1. amorphous InGaZnO4 (a-InGaZnO4), O atom (bonded to 1 In, 1 Ga and 1 Zn; 2.87 Å from the defect) at an O vacancy holding one H (charge -1; as H on metal; the missing O was bonded to 1 In, 1 Ga and 1 Zn; nearest metals Ga at 1.7 Å, Zn at 1.7 Å, In at 2.4 Å, Ga at 2.6 Å and In at 2.9 Å): DFT (r2SCAN) (remark: such values missed their lab check; a learned potential made the glass; it may ionize in a larger cell; metals trap two of the electrons, and in HSE06 such forms are almost never as stable as charge +1) quadrupole coupling C_Q of ¹⁷O 4.59 MHz, field-gradient asymmetry η 0.14
2. amorphous ternary oxide containing indium and zinc in a mole ratio of 5 to 1, O atom (bonded to 3 In and 1 Zn; 3.04 Å from the defect) at an O vacancy holding two H (charge +2; as one H on metal and a hydroxyl; the missing O was bonded to 2 In and 1 Zn; nearest metals Zn at 1.9 Å, In at 2.3 Å, In at 2.5 Å, Zn at 2.7 Å and In at 3.4 Å): LAK on r²SCAN geometries (remark: such values missed their lab check; a learned potential made the glass) quadrupole coupling C_Q of ¹⁷O 2.68 MHz
3. amorphous ternary oxide containing indium and zinc in a mole ratio of 1 to 3, O atom (bonded to 3 In and 1 Zn; 3.08 Å from the defect) at an O vacancy holding two H (charge 0; as two H on metals; the missing O was bonded to 3 In and 1 Zn; nearest metals In at 1.7 Å, Zn at 2.3 Å, In at 2.4 Å, In at 2.7 Å and In at 3.6 Å): DFT (r2SCAN) (remark: such values missed their lab check; a learned potential made the glass) quadrupole coupling C_Q of ¹⁷O -1.87 MHz, field-gradient asymmetry η 0.28
4. amorphous ternary oxide containing gallium and zinc in a mole ratio of 1 to 2, O atom (bonded to 4 Zn at 1.94 to 2.02 Å), pristine, quenched model 4: HSE06 on r²SCAN geometries (remark: such values missed their lab check; a learned potential made the glass) quadrupole coupling C_Q of ¹⁷O -2.52 MHz
5. amorphous ternary oxide containing gallium and zinc in a mole ratio of 5 to 1, O atom (neighbours Ga at 1.81 Å (which has 4 O), Ga at 1.93 Å (5 O), Zn at 1.97 Å (4 O); 2.85 Å from the defect) at an O vacancy (charge +2; the missing O was bonded to 2 Ga and 1 Zn; nearest metals Ga at 1.6 Å, Ga at 2.4 Å, Zn at 2.8 Å, Ga at 3.4 Å and Ga at 3.6 Å): HSE06 on r²SCAN geometries (remark: such values missed their lab check; a learned potential made the glass) quadrupole coupling C_Q of ¹⁷O 6.61 MHz, field-gradient asymmetry η 0.09
6. a-In–Ga–Zn–O with cation ratio In:Ga:Zn = 1:4:1, O atom (bonded to 2 In and 1 Ga; 2.52 Å from the defect) at an O vacancy (charge +2; the missing O was bonded to 1 In and 2 Ga; nearest metals In at 1.8 Å, Ga at 2.2 Å, Ga at 2.5 Å, In at 3.2 Å and Ga at 3.5 Å): HSE06 on r²SCAN geometries (remark: such values missed their lab check; a learned potential made the glass; includes a lasting rearrangement of the glass) quadrupole coupling C_Q of ¹⁷O 7.16 MHz
7. a-In–Ga–Zn–O with cation ratio In:Ga:Zn = 2:1:1, O atom (bonded to 1 In, 2 Ga and 1 Zn; 2.93 Å from the defect) at an O vacancy with one H 2.1 Å away (charge -1; as H on metal; the missing O was bonded to 2 Ga and 1 Zn; the metals nearest to the vacant site are Ga at 1.6 Å, Zn at 1.9 Å, Ga at 1.9 Å, Ga at 2.7 Å and Zn at 3.4 Å): DFT (r2SCAN) (remark: such values missed their lab check; a learned potential made the glass; it may ionize in a larger cell; metals trap two of the electrons, and in HSE06 such forms are almost never as stable as charge +1) quadrupole coupling C_Q of ¹⁷O 2.03 MHz, field-gradient asymmetry η 0.84
8. amorphous ternary oxide containing indium and gallium in a mole ratio of 3 to 1, O atom (bonded to 1 In and 2 Ga; to 2 Ga without the defect; 2.45 Å from the defect) at interstitial H (charge -1; as H on metal; nearest metals Ga at 1.7 Å, In at 2.3 Å, Ga at 2.9 Å, Ga at 3.2 Å and In at 3.3 Å): HSE06 on r²SCAN geometries (remark: such values missed their lab check; a learned potential made the glass; usually not the lowest form at this charge) quadrupole coupling C_Q of ¹⁷O -3.39 MHz
9. amorphous ternary oxide containing indium and zinc in a mole ratio of 1 to 1, O atom (bonded to 2 In and 2 Zn; 3.00 Å from the defect) at an O vacancy holding two H (charge +2; as one H on metal and a hydroxyl; the missing O was bonded to 3 In and 1 Zn; nearest metals Zn at 1.8 Å, In at 2.2 Å, In at 2.3 Å, In at 2.8 Å and In at 3.0 Å): HSE06 on r²SCAN geometries (remark: such values missed their lab check; a learned potential made the glass) quadrupole coupling C_Q of ¹⁷O 1.52 MHz
10. a-In–Ga–Zn–O with cation ratio In:Ga:Zn = 5:1:3, O atom (bonded to 3 In; 3.19 Å from the defect) at an O vacancy (charge 0; the missing O was bonded to 4 In; nearest metals In at 1.8 Å, In at 1.9 Å, In at 1.9 Å, In at 3.6 Å and In at 3.7 Å): HSE06 on r²SCAN geometries (remark: such values missed their lab check; a learned potential made the glass) quadrupole coupling C_Q of ¹⁷O 5.47 MHz
11. amorphous In-Ga oxide (In:Ga = 2:1), O atom (bonded to 4 In; 3.16 Å from the defect) at interstitial H (charge -1; as H on metal; nearest metals In at 1.8 Å, In at 2.0 Å, In at 2.1 Å, Ga at 3.2 Å and In at 3.5 Å): DFT (r2SCAN) (remark: such values missed their lab check; a learned potential made the glass; usually not the lowest form at this charge) quadrupole coupling C_Q of ¹⁷O 2.59 MHz, field-gradient asymmetry η 0.67
12. amorphous In-Ga oxide (In:Ga = 1:1), O atom (bonded to 3 In and 1 Ga; 2.54 Å from the defect) at interstitial H (charge +1; as a hydroxyl; nearest metals Ga at 2.4 Å, Ga at 2.5 Å, In at 2.6 Å, In at 2.6 Å and In at 2.7 Å): DFT (r2SCAN) (remark: such values missed their lab check; a learned potential made the glass; the sign means little, as η is near 1) quadrupole coupling C_Q of ¹⁷O -2.44 MHz, field-gradient asymmetry η 0.90